With HSE06 on r²SCAN geometries, we obtain for an H atom (neighbours Zn at 1.89 Å (which has 5 O), Zn at 2.18 Å (4 O); nearest O at 2.19 and 2.48 Å) with the most spin in its sphere at interstitial H (charge 0; as H on metal; nearest metals Zn at 1.9 Å, Zn at 2.2 Å, Zn at 2.7 Å, Zn at 2.7 Å and Zn at 2.9 Å) in amorphous In-Zn-O with In:Zn = 1:3 (remark: a learned potential made the glass; this form is never the stable one in HSE06) an integrated s spin density within the atom's PAW sphere of 0.294 electrons. Calculations on aluminium arsenide in F-43m, No. 216 (under uniaxial tension along [100], all other stress components relaxed) with r²SCAN yield a strain energy at 15% tensile strain of 142.7 meV per atom, a strain energy at 17.5% tensile strain of 194.9 meV per atom, a strain energy at 20% tensile strain of 254.5 meV per atom, a strain energy at 22.5% tensile strain of 321.1 meV per atom, a strain energy at 25% tensile strain of 393.8 meV per atom and a strain energy at 27.5% tensile strain of 471.7 meV per atom. Calculations on the Cu(100) slab with a single F-for-Cu substitution at 3.6 Å depth with r²SCAN+rVV10 on rescaled rev-vdW-DF2 geometries (remark: the same calculation in rev-vdW-DF2 missed its lab check on pure metals) yield a substitutional formation energy E<sub>f</sub> (μ_F from gaseous HF minus 1/2 H<sub>2</sub>, μ_Cu from bulk solid Cu) of 1.94 eV and an impurity segregation energy, E(this site) − E(same site type 5.4 Å deep) of 0.06 eV. Calculations on the gas-phase dissociative ionization e⁻ + C4H2 → C2H⁺ + C2H + 2 e⁻ (parent molecule: butadiyne) with r²SCAN-D4//ωB97X-D3(BJ) yield a thermodynamic threshold energy at 0 K of 18.32 eV.